First-principles data

With PBEsol + non-self-consistent spin-orbit coupling on rescaled r2SCAN geometries, we obtain for an unsupported nanowire of diameter 1.06 nm with its axis along [010], made of orthorhombic RhSi (rhodium silicide) (space group Pnma) (20 atoms per repeat, as Rh10Si10, 300 K, current along the wire) (remark: not checked against measurements; partly reconstructed from the ideal cut) a conductance in the ballistic limit of 5.32 G₀, a specific ballistic conductance G_b/A of 0.470 ×10¹⁵ S/m², a ballistic conductance per unit area normalised by its bulk value of 1.25 and a conductivity relative to bulk at the same constant relaxation time of 0.681.

With RPBE on rescaled r2SCAN geometries, we obtain for an unsupported nanowire of diameter 0.45 nm with its axis along [110], made of cubic Ir (iridium) (space group Fm-3m) (3 atoms per repeat, 300 K, current along the wire) (remark: not checked against measurements; the relaxation wasn't fully converged; functionals differ widely on its moments) a ballistic electrical conductance for a chemical potential shift of -0.2 eV of 3.42 G₀, a ballistic electrical conductance for a chemical potential shift of -0.1 eV of 3.94 G₀, a ballistic electrical conductance for a chemical potential shift of +0.1 eV of 3.85 G₀ and a ballistic electrical conductance for a chemical potential shift of +0.2 eV of 4.23 G₀.

With PBEsol + non-self-consistent spin-orbit coupling on rescaled r2SCAN geometries, we obtain for an unsupported nanowire of diameter 0.47 nm with its axis along [111], made of cubic Mo (molybdenum) (space group Im-3m) (3 atoms per repeat, 300 K, current along the wire) (remark: not checked against measurements; the relaxation wasn't fully converged; functionals differ widely on its moments) a conductance in the ballistic limit of 6.94 G₀, a specific ballistic conductance G_b/A of 3.17 ×10¹⁵ S/m², a ballistic conductance per unit area normalised by its bulk value of 2.48 and a conductivity relative to bulk at the same constant relaxation time of 1.54.

Calculations on a free-standing 0.57 nm diameter [100] nanowire of Ag (space group Fm-3m) (6 atoms per repeat, 300 K, current along the wire) with PBEsol on rescaled r2SCAN geometries (remark: not checked against measurements; very sensitive to the Fermi level) yield a ballistic electrical conductance for a chemical potential shift of -0.2 eV of 1.39 G₀, a ballistic electrical conductance for a chemical potential shift of -0.1 eV of 1.08 G₀, a ballistic electrical conductance for a chemical potential shift of +0.1 eV of 2.97 G₀ and a ballistic electrical conductance for a chemical potential shift of +0.2 eV of 3.00 G₀.

With r2SCAN meta-GGA, we obtain for an unsupported nanowire of diameter 0.45 nm with its axis along [100], made of cubic Cu (copper) (space group Fm-3m) (5 atoms per repeat, 300 K, current along the wire) (remark: not checked against measurements; very sensitive to the Fermi level) a ballistic electrical conductance for a chemical potential shift of -0.2 eV of 1.09 G₀, a ballistic electrical conductance for a chemical potential shift of -0.1 eV of 1.01 G₀, a ballistic electrical conductance for a chemical potential shift of +0.1 eV of 2.84 G₀ and a ballistic electrical conductance for a chemical potential shift of +0.2 eV of 3.01 G₀.

With r2SCAN meta-GGA, we obtain for an unsupported nanowire of diameter 0.8 nm with its axis along [100], made of tetragonal WSi2 (tungsten disilicide) (space group I4/mmm) (12 atoms per repeat, as W4Si8, 300 K, current along the wire) (remark: not checked against measurements; very sensitive to the Fermi level) a ballistic electrical conductance for a chemical potential shift of -0.2 eV of 4.83 G₀, a ballistic electrical conductance for a chemical potential shift of -0.1 eV of 2.21 G₀, a ballistic electrical conductance for a chemical potential shift of +0.1 eV of 3.82 G₀ and a ballistic electrical conductance for a chemical potential shift of +0.2 eV of 2.98 G₀.

Calculations on an unsupported nanowire of diameter 0.42 nm with its axis along [111], made of cubic CoAl (cobalt aluminide) (space group Pm-3m) (6 atoms per repeat, as Al3Co3, 300 K, current along the wire) with r2SCAN on rescaled PBEsol geometries (remark: not checked against measurements) yield a conductance in the ballistic limit of 3.50 G₀, a specific ballistic conductance G_b/A of 1.97 ×10¹⁵ S/m², a ballistic conductance per unit area normalised by its bulk value of 5.19, a conductivity relative to bulk at the same constant relaxation time of 6.57 and a majority-spin ballistic conductance fraction G_maj/(G_maj + G_min) of 57 %.

Calculations on an unsupported nanowire of diameter 1.28 nm with its axis along [010], made of orthorhombic NiSi (nickel monosilicide) (space group Pnma) (36 atoms per repeat, as Ni18Si18, 300 K, current along the wire) with PBEsol on rescaled r2SCAN geometries (remark: not checked against measurements) yield a ballistic electrical conductance for a chemical potential shift of -0.2 eV of 8.58 G₀, a ballistic electrical conductance for a chemical potential shift of -0.1 eV of 8.26 G₀, a ballistic electrical conductance for a chemical potential shift of +0.1 eV of 7.53 G₀ and a ballistic electrical conductance for a chemical potential shift of +0.2 eV of 7.46 G₀.

Calculations on an unsupported nanowire of diameter 1.2 nm with its axis along [10-10], made of hexagonal MoP (molybdenum phosphide) (space group P-6m2) (44 atoms per repeat, as Mo22P22, 300 K, current along the wire) with RPBE on rescaled r2SCAN geometries (remark: not checked against measurements; functionals differ widely on its moments; the k-mesh may miscount a channel) yield a conductance in the ballistic limit of 3.37 G₀, a specific ballistic conductance G_b/A of 0.228 ×10¹⁵ S/m², a ballistic conductance per unit area normalised by its bulk value of 0.382, a conductivity relative to bulk at the same constant relaxation time of 0.0873 and a majority-spin ballistic conductance fraction G_maj/(G_maj + G_min) of 47 %.

Calculations on an unsupported nanowire of diameter 0.43 nm with its axis along [100], made of orthorhombic Ru2Si (space group Pnma) (6 atoms per repeat, as Ru4Si2, 300 K, current along the wire) with PBEsol on rescaled r2SCAN geometries (remark: not checked against measurements) yield a ballistic electrical conductance for a chemical potential shift of -0.2 eV of 2.98 G₀, a ballistic electrical conductance for a chemical potential shift of -0.1 eV of 1.67 G₀, a ballistic electrical conductance for a chemical potential shift of +0.1 eV of 1.52 G₀ and a ballistic electrical conductance for a chemical potential shift of +0.2 eV of 1.63 G₀.

With PBEsol on rescaled r2SCAN geometries, we obtain for an unsupported nanowire of diameter 0.8 nm with its axis along [110], made of cubic RhAl (rhodium aluminide) (space group Pm-3m) (16 atoms per repeat, as Al8Rh8, 300 K, current along the wire) (remark: not checked against measurements; very sensitive to the Fermi level) a ballistic electrical conductance for a chemical potential shift of -0.2 eV of 5.62 G₀, a ballistic electrical conductance for a chemical potential shift of -0.1 eV of 3.60 G₀, a ballistic electrical conductance for a chemical potential shift of +0.1 eV of 5.29 G₀ and a ballistic electrical conductance for a chemical potential shift of +0.2 eV of 6.83 G₀.

Calculations on a free-standing 1.26 nm diameter [110] nanowire of MoSi2 (space group I4/mmm) (42 atoms per repeat, as Mo14Si28, 300 K, current along the wire) with PBEsol on rescaled r2SCAN geometries (remark: not checked against measurements; functionals differ widely on its moments; its moments gain little, and may vanish with more k-points) yield a conductance in the ballistic limit of 4.07 G₀, a specific ballistic conductance G_b/A of 0.255 ×10¹⁵ S/m², a ballistic conductance per unit area normalised by its bulk value of 2.10, a conductivity relative to bulk at the same constant relaxation time of 0.518 and a majority-spin ballistic conductance fraction G_maj/(G_maj + G_min) of 51 %.